We ran DFT-PBEsol on Mn at the Σ11 (113)[1-10] STGB of Cu (fcc) (substitutional (Cu replaced), solute loading 4.72 atoms per nm²) and found that its manganese solute magnetic moment is 3.63 μ_B.